- Si, Y at an interstitial site, charge +1, spin 1, about C3v symmetry, nucleus: Si with 4 Si at 2.34 to 2.36 Å, 4.55 Å from the atom with the most spin, mean of 6 alike: r2SCAN on HSE06 geometries (remark: the ground state is unsure) integrated spin magnetization in the atom's Voronoi volume 0.011 electrons
- splitting of a free CHF$_{2}$O molecule into neutral HCOF and F fragments, parent molecule: difluoromethoxy radical: B2GP-PLYP-D3(BJ)//ωB97X-D3(BJ) (remark: not checked against measurements) bond dissociation energy at 0 K 1.01 eV
- (La, Al) co-doped Ruddlesden-Popper Sr$_{3}$Ti$_{2}$O$_{7}$ (2 La on Sr sites and 2 Al on Ti sites per 2 formula units), lowest arrangement found, stress-free, space group Cmcm, the ideal Ruddlesden-Popper cell's axes a ≤ b: PBEsol on r2SCAN+rVV10 geometries (remark: not checked against measurements) average aluminum Born charge along a 3.76 e, mean Al BEC along b 3.76 e, average dynamical effective charge of aluminum in the c direction 3.13 e, average titanium Born charge along a 5.32 e, mean Ti BEC along b 5.32 e, average dynamical effective charge of titanium in the c direction 4.94 e
- m-HfO$_{2}$, Si at an interstitial site: DD-RSH-CAM (remark: a lower state may be missing; this method missed its lab check) E(4+/2+) - E$_{VBM}$ 4.06 eV, E$_{CBM}$ - E(4+/2+) 2.72 eV, E(2+/0) - E$_{VBM}$ 5.47 eV, E$_{CBM}$ - E(2+/0) 1.32 eV
- a-SiO$_{2}$ with an OH site density of 4.1 sites/nm², reaction O-H* + MoCl5 → O-MoCl4* + HCl at a full inhibitor layer of pinacolborane (bound by HBpin + H* → BC6H12O2* + H2; 2.8 per nm²), 1.45 nm² supercell, gas pressure 10 Pa: transition-state theory on r2SCAN+rVV10 (remark: not checked against measurements; one patch of a glass that a learned potential made; the reference layer relaxed to a lower form; the slab has a lower form; with estimated vibrations) log10 of the net rate per site in s⁻¹ at 250 °C, ignoring competing reactions -16.2, log10 of the net rate per site in s⁻¹ at 400 °C, ignoring competing reactions -12.8, log10 of the net rate per site in s⁻¹ at 550 °C, ignoring competing reactions -10.5
- CF/NiSi(010) adsorption system, bare substrate, Pnma axes with b < a and b < c, adsorbed without dissociation, 0.89/nm²: RPBE (remark: not checked against measurements; the thin slab distorts; the surface is metastable, as it has a lower form; a bond of the surface opens) adsorption energy, negative when adsorption is favourable -3.75 eV
- O-vacancy defect in a-In-Ga-Zn-O of metal composition In:Ga:Zn = 1:3:6 (atomic): HSE06 (relaxed in HSE06) + transition-state theory with r2SCAN prefactors (remark: a learned potential made the glass; not checked against measurements) sample-to-sample σ of the diffusion activation energy E$_{a}$(D), charge +2, temperature range 100–400 °C 0.30 eV
- adsorbed SF$_{6}$ on a bare β-Ga$_{2}$O$_{3}$ (010) surface, adsorbed without dissociation, 0.73/nm²: r2SCAN+rVV10 (remark: the surface is metastable, as it has a lower form) distortion energy of the surface on adsorption 0.01 eV, E$_{def}$(adsorbate) 0.04 eV, ΔE$_{int}$ of the deformed adsorbate and slab -0.52 eV, nonlocal correlation contribution to the adsorption energy (dispersion) -0.27 eV
- Lu-doped wurtzite AlN with Lu on 8.33% of cation sites, (0001) film, ε$_{xx}$ = ε$_{yy}$ = -2%, single SQS cell (Al$_{44}$Lu$_{4}$N$_{48}$): r2SCAN meta-GGA (remark: the same calculation in r2SCAN+rVV10 missed its lab check) ε$_{∞}$ perpendicular to c 4.37, high-frequency relative permittivity ε$_{∞}$ along c 4.59
- c-CeO$_{2}$(110) (fluorite, Fm-3m, free-standing slab, 8 cation layers), double-sided NH$_{3}$ adsorption, 1 per side per 42 Å² cell: one-shot HSE06 on r2SCAN+rVV10 orbitals and geometries (remark: this method missed its lab check; sensitive to the arrangement of H; the k-mesh can miss a band edge) mean bulk-based ionization potential (IP) of the top and bottom surfaces 5.42 eV
- the gas-phase dissociative electron attachment e⁻ + PH2(SiH3) → PH(SiH3)⁻ + H: CCSD(T)//ωB97X-D3(BJ) (remark: not checked against measurements) thermodynamic threshold (T = 0 K) 1.59 eV
- ScPtP [Pnma, No. 62], r2SCAN-relaxed structure, b < a < c: r2SCAN+SOC + Boltzmann transport with a constant mean free path (remark: the same calculation in r2SCAN missed its lab check; its Fermi surface is small, so slight doping could change this greatly) ordinary Hall effect (OHE) coefficient in a weak a-axis magnetic field at 295 K (negative for electrons) 61.0 ×10⁻¹⁰ m³/C, ordinary R$_{H}$ (B ∥ b, B → 0, 295 K) 45.2 ×10⁻¹⁰ m³/C, ordinary Hall coefficient R$_{0}$ in the low-field limit (T = 295 K, H ∥ c, negative for electrons) -34.5 ×10⁻¹⁰ m³/C, direction-averaged ordinary low-field Hall coefficient R$_{H}$ at 295 K (negative for electrons) 23.9 ×10⁻¹⁰ m³/C
- Ir [Fm-3m], interstitial S, most stable site, S next to 6 Ir, S taken from H2S with release of H2: r2SCAN meta-GGA (remark: not checked against measurements; the small cell strains the interstitial, raising its energy) E$_{sol}$ (no ZPE) 5.26 eV, E$_{sol}$ (with ZPE) 5.21 eV
- bare Ru(0001) following oxygen adsorption, 7.9 × 10¹⁴ cm⁻² O added, reaction H2O(g) → O(surface) + H2(g), A = 0.76 nm² per surface cell: r2SCAN+rVV10 (remark: this method missed its lab check) ΔE$_{r}$ averaged over coverage from 0 to this value -0.44 eV
- one Fe atom on a free-standing trigonal-prismatic (1H) NbS$_{2}$ monolayer lacking one S atom in the upper face and the S atom directly beneath it: r2SCAN+rVV10 on rev-vdW-DF2 geometries (remark: not checked against measurements; assumes that the spin changes freely; noisy, as this method makes the sheet falsely magnetic) energy barrier for passing through the monolayer from the landing site 1.54 eV
- the reaction HCOOH* → CHOH* + O* on Ni(111): r2SCAN+rVV10//rev-vdW-DF2 (remark: not checked against measurements) energy of reaction with all species adsorbed separately 0.02 eV